DFT results

Formula	System	Method	Remark	Result
gas-phase protolysis Co(EtCp)2 + HI → Co(EtCp)I + EtCpH	EtCpH: 1-ethylcyclopentadiene	transition-state theory with Eckart tunneling on PBE0-D3(BJ)//ωB97X-D3(BJ)	the same calculation in ωB97M-V missed its lab check on rates; needs a change of spin, so may be far slower	quartet-channel log₁₀[k_HPL/(cm³ molecule⁻¹ s⁻¹)] at 100 °C -19.2; quartet-channel log₁₀[k_HPL/(cm³ molecule⁻¹ s⁻¹)] at 200 °C -17.9; quartet-channel log₁₀[k_HPL/(cm³ molecule⁻¹ s⁻¹)] at 300 °C -17.1; quartet-channel log₁₀[k_HPL/(cm³ molecule⁻¹ s⁻¹)] at 400 °C -16.5
protonolysis reaction Nb(OH)Cl₄(g) + H₂O(g) → Nb(OH)₂Cl₃(g) + HCl(g)	-	transition-state theory with Eckart tunneling on r²SCAN-D4//ωB97X-D3(BJ)	the same calculation in ωB97M-V missed its lab check on rates	log10 of the bimolecular rate constant in cm³/(molecule·s) at 100 °C (high-pressure limit) -13.6; log10 of the bimolecular rate constant in cm³/(molecule·s) at 200 °C (high-pressure limit) -13.6; log10 of the bimolecular rate constant in cm³/(molecule·s) at 300 °C (high-pressure limit) -13.5; log10 of the bimolecular rate constant in cm³/(molecule·s) at 400 °C (high-pressure limit) -13.5
gas-phase oxidative addition Cu(hfac) + H2O → CuH(hfac)(OH)	hfac: hexafluoroacetylacetonate	transition-state theory with Eckart tunneling on PW6B95-D3(BJ)//ωB97X-D3(BJ)	the same calculation in ωB97M-V missed its lab check on rates; in ωB97M-V at 300 °C it's limited by the product's own Gibbs energy, so only an upper bound; a species has a lower, rearranged form; may be far slower at low pressure	log10 of the bimolecular rate constant in cm³/(molecule·s) at 100 °C (high-pressure limit) -30.9; log10 of the bimolecular rate constant in cm³/(molecule·s) at 200 °C (high-pressure limit) -27.2; log10 of the bimolecular rate constant in cm³/(molecule·s) at 300 °C (high-pressure limit) -24.8; log10 of the bimolecular rate constant in cm³/(molecule·s) at 400 °C (high-pressure limit) -23.0
gas-phase insertion MoHCp(CO)3 + SiCl2 → Mo(SiHCl2)Cp(CO)3	-	transition-state theory with Eckart tunneling on r²SCAN-D4//ωB97X-D3(BJ)	the same calculation in ωB97M-V missed its lab check on rates; may be far slower at low pressure	log10 of the bimolecular rate constant in cm³/(molecule·s) at 100 °C (high-pressure limit) -18.7; log10 of the bimolecular rate constant in cm³/(molecule·s) at 200 °C (high-pressure limit) -18.1; log10 of the bimolecular rate constant in cm³/(molecule·s) at 300 °C (high-pressure limit) -17.7; log10 of the bimolecular rate constant in cm³/(molecule·s) at 400 °C (high-pressure limit) -17.4
ligand redistribution SiH(CH₃)₃(g) + GeH₄(g) → SiH₂(CH₃)₂(g) + GeH₃CH₃(g)	-	transition-state theory with Eckart tunneling on PBE0-D3(BJ)//ωB97X-D3(BJ)	not checked against measurements	log10 of the bimolecular rate constant in cm³/(molecule·s) at 100 °C (high-pressure limit) -57.1; log10 of the bimolecular rate constant in cm³/(molecule·s) at 200 °C (high-pressure limit) -47.9; log10 of the bimolecular rate constant in cm³/(molecule·s) at 300 °C (high-pressure limit) -41.8; log10 of the bimolecular rate constant in cm³/(molecule·s) at 400 °C (high-pressure limit) -37.6
gas-phase reaction of PtCl₂(CO) with HBr giving the oxidative-addition product PtHBrCl₂(CO)	-	transition-state theory with Eckart tunneling on ωB97M-V//ωB97X-D3(BJ)	this method missed its lab check on rates; overstated, as the saddle lies below the reactants; may be far slower at low pressure	log10 of the bimolecular rate constant in cm³/(molecule·s) at 100 °C (high-pressure limit) -13.0; log10 of the bimolecular rate constant in cm³/(molecule·s) at 200 °C (high-pressure limit) -13.0; log10 of the bimolecular rate constant in cm³/(molecule·s) at 300 °C (high-pressure limit) -13.0; log10 of the bimolecular rate constant in cm³/(molecule·s) at 400 °C (high-pressure limit) -13.0
the gas-phase protolysis WH2Cp2 + CH3CH2OH → WH(CH3CH2O)Cp2 + H2	-	transition-state theory with Eckart tunneling on ωB97M-V//ωB97X-D3(BJ)	this method missed its lab check on rates	log10 of the bimolecular rate constant in cm³/(molecule·s) at 100 °C (high-pressure limit) -46.2; log10 of the bimolecular rate constant in cm³/(molecule·s) at 200 °C (high-pressure limit) -39.6; log10 of the bimolecular rate constant in cm³/(molecule·s) at 300 °C (high-pressure limit) -35.3; log10 of the bimolecular rate constant in cm³/(molecule·s) at 400 °C (high-pressure limit) -32.2